First-principles data

According to r²SCAN+rVV10, Zn6 cluster on freestanding monolayer MoS2 with one in 16 top S atoms missing (lowest in energy among the heaped or upright isomers) has a closest Zn···Zn contact within the cluster of 2.46 Å, a shortest distance to a surface S atom of 2.42 Å, a cluster net charge from Bader analysis of 1.30 e, a cluster net spin magnetic moment from Hirshfeld analysis of 0.0 Bohr magnetons and an adhesion energy from a single-point free-cluster reference at the supported geometry (positive if bound) of 5.23 eV.